At the ωB97X-D3(BJ) level, the transition state of the gas-phase oxidative addition Ir(acac)(cod) + SiH2Cl2 → IrH(SiHCl2)(acac)(cod) (singlet path; acac: acetylacetonate, cod: 1,5-cyclooctadiene) shows a distance between the Si and H atoms of the bond being broken of 1.49 angstrom, a bond order (Mayer) of the Si–H bond undergoing cleavage of 0.82, a length of the developing iridium–silicon bond of 2.87 angstrom, a Mayer bond order of the forming Ir-Si bond of 0.25, a length of the developing iridium–hydrogen bond of 2.10 angstrom and a Mayer bond order of the forming Ir-H bond of 0.12.

At the harmonic transition-state theory on rev-vdW-DF2 level, the reaction Al(dmap)* → Al* + dmap* on Al-terminated NiAl(100) (dmap: 1-dimethylamino-2-propoxide) (remark: this method missed its lab check on barriers; DFT didn't follow the whole path) shows a log₁₀ of the forward rate constant kf (s⁻¹) at 200 °C of 2.4, a log₁₀ of the forward rate constant kf (s⁻¹) at 300 °C of 4.2, a log₁₀ of the forward rate constant kf (s⁻¹) at 400 °C of 5.5 and a lg(k_rev/s⁻¹) at 300 °C, site-normalised, unit coverages of 1.7.

At the r²SCAN+rVV10 level, the band of the rock of GeH3 bonded to Si (mixed with the rock of GeH3 bonded to Ge; motion of the slab's own bonds; 2 modes per cell) at the reacting site after the step Ge2H6(g) → GeH3* + GeH3* (at the two atoms of one dimer (bare Si and bare Ge)) on (2×1) Si(001) with H termination everywhere else (A_cell = 2.4 nm²) (remark: not checked against measurements; the product may have lower forms) shows an IR intensity per cell with the field normal to the surface of 1.0 km/mol.

According to HSE06 ΔSCF on r²SCAN geometries, an O atom (neighbours Zn at 1.92 Å (which has 3 O), Zn at 1.98 Å (4 O), In at 2.15 Å (6 O); 2.23 Å from the defect) at an O vacancy with one H 3.9 Å away (charge -1; as H on metal; the missing O was bonded to 1 In and 3 Zn; the metals nearest to the vacant site are Zn at 1.5 Å, Zn at 1.7 Å, Zn at 1.8 Å, Zn at 2.6 Å and Zn at 2.9 Å) in a-InZnO (In:Zn = 1:3) (remark: not checked against measurements; a learned potential made the glass; metals trap two of the electrons, and in HSE06 such forms are almost never as stable as charge +1; without the cell's charged background, about 0.2 eV higher per unit of positive charge) has an O 1s core-level binding energy shift relative to the O average in the defect-free film of -0.76 eV.

According to HSE06, an O vacancy holding one H (charge 0; as H on metal; the missing O was bonded to 3 Ga; nearest metals Ga at 1.7 Å, Ga at 2.5 Å, Ga at 2.7 Å, Ga at 3.2 Å and Ga at 3.7 Å) in a-Ga₂O₃ (remark: not checked against measurements; a learned potential made the glass) has an energy relative to the average of the states with one more and one fewer electron (positive means this form is never stable) of 0.87 eV.

At the harmonic transition-state theory on RPBE//rev-vdW-DF2 level, the reaction cyclo[CCCH2CHCHCHCHCH]* + O* → cyclo[CCCH2CHCCHCHCH]* + OH* on Rh(100) shows a common logarithm of the rate constant of the forward reaction in s⁻¹ per site, at 200 °C and unit coverages of -0.6, a common logarithm of the rate constant of the forward reaction in s⁻¹ per site, at 300 °C and unit coverages of 1.7, a common logarithm of the rate constant of the forward reaction in s⁻¹ per site, at 400 °C and unit coverages of 3.4 and a lg(k_rev/s⁻¹) at 300 °C, site-normalised, unit coverages of 1.3.

According to HSE06, a near-interface V_Ga for SiO₂ on polar-face Al₀.₂₅Ga₀.₇₅N (d = 5.8 Å from interface 1 on the Al₀.₂₅Ga₀.₇₅N side, metal-polar Al₀.₂₅Ga₀.₇₅N (0001) contacting SiO₂, 4×N coordination) (remark: one site in one model; the defect moves or rebonds away from this site; not converged with the cell's size; an unsure charge correction; this method missed its lab check) has a +4/+3 CTL relative to the Al₀.₂₅Ga₀.₇₅N VBM of 0.29 eV, a trap level (+4/+3) below EC of Al₀.₂₅Ga₀.₇₅N of 3.43 eV, an ε(+4/+3) − E_VBM, a-SiO₂ of 1.19 eV, a separation between the amorphous SiO₂ conduction-band edge and the +4/+3 trap level, EC − Et of 6.29 eV, a +3/+2 CTL relative to the Al₀.₂₅Ga₀.₇₅N VBM of 0.86 eV and a trap level (+3/+2) below EC of Al₀.₂₅Ga₀.₇₅N of 2.86 eV.

At the PBEsol on r²SCAN+rVV10 geometries level, a freestanding (100)-oriented Hf₀.₅Zr₀.₅O₂ thin film 6 cation layers thick, cut from the ferroelectric orthorhombic Pca2_1 phase (polar axis c, Hf and Zr in alternate planes, 1 × (3 O replaced by 2 N) on each face per 26 Å² cell) (remark: not checked against measurements; the bare film is only metastable) shows an E_sub per 2 N replacing 3 O (bare film reference, NH₃ source, H₂O by-product, negative if favorable) of 4.776 eV.

At the HSE06 ΔSCF on r²SCAN geometries level, an O atom (neighbours In at 2.07 Å (which has 5 O), In at 2.12 Å (6 O), In at 2.20 Å (5 O); 2.66 Å from the defect) at interstitial H (charge -1; as H on metal; nearest metals In at 1.8 Å, In at 2.0 Å, In at 2.9 Å, In at 3.1 Å and In at 3.1 Å) in a-In₂O₃ (remark: not checked against measurements; a learned potential made the glass; usually not the lowest form at this charge; includes a lasting rearrangement of the glass; without the cell's charged background, about 0.2 eV higher per unit of positive charge) shows an O 1s core-level binding energy shift relative to the O average in the defect-free film of -0.38 eV.

According to HSE06, an Al vacancy defect complexed with a substitutional Zn impurity at the Al site in 2H-aluminium nitride (charge -1, spin 3/2, about Cs symmetry, nucleus: N with 3 Al at 1.86 to 1.89 Å, 3.49 Å from the atom with the most spin, mean of 2 alike) has a spin-up minus spin-down p occupation in the atom's PAW sphere of 0.484 electrons.

According to a mean-field microkinetic model on r²SCAN+rVV10//rev-vdW-DF2 (worse than guessing on published processes), Co(Me-amd)2/N₂O thermal ALD of Co on Co(0001) (doses: 10 Pa for 2 s then 100 Pa for 10 s, with 5 s purges, Me-amd: N,N'-dimethylacetamidinate) (remark: this model missed its lab check; the model has no sink for the precursor's carbon, so any that stays limits growth; the precursor may be bound too weakly, as this method favours another spin; saturation is unsure, as dense layers rebuild the surface; no growth of Co, with solid C favoured; that may be false, as this functional puts deposition too far uphill) has a net Co gain per ALD cycle at a substrate temperature of 100 °C of 0.00 atoms/nm² and a net Co gain per ALD cycle at a substrate temperature of 200 °C of 0.00 atoms/nm².

According to LAK on r²SCAN geometries, an H atom (neighbours Ga at 1.74 Å (which has 4 O), In at 1.91 Å (5 O); nearest O at 2.36 and 2.38 Å) at interstitial H (charge -1; as H on metal; nearest metals Ga at 1.7 Å, In at 1.9 Å, Ga at 2.9 Å, Ga at 3.0 Å and In at 3.5 Å) in amorphous In-Ga oxide (In:Ga = 1:1) (remark: such values missed their lab check, which had only other elements; a learned potential made the glass; usually not the lowest form at this charge) has a C_Q (e²qQ/h) of ²H of 0.044 MHz and a η (EFG) of 0.68.